crystal	case	functional	remark	result
rutile (titanium dioxide)	titanium-site vanadium, charge -1, spin 1, about D2h symmetry, nucleus: Ti with 6 O at 1.93 to 2.00 Å, 3.57 Å from the atom with the most spin, mean of 4 alike	HSE	hardly checked against measurements for such a metal	principal ⁴⁷Ti hyperfine value (smallest in size) -0.28 MHz; principal ⁴⁷Ti hyperfine value (middle in size) -0.28 MHz; principal ⁴⁷Ti hyperfine value (largest in size) -0.77 MHz; core-polarization part of the isotropic ⁴⁷Ti hyperfine coupling 0.16 MHz
Si-on-Al substitutional defect near the amorphous Al2O3/amorphous SiO2 heterointerface	a-Al2O3 side, 4.9 Å from interface 2, site with 5 O nearest neighbors	HISS	one site in one model; includes a wider rearrangement of the stack; the same calculation in HSE06 missed its lab check	effective correlation energy U (charge +1) 5.48 eV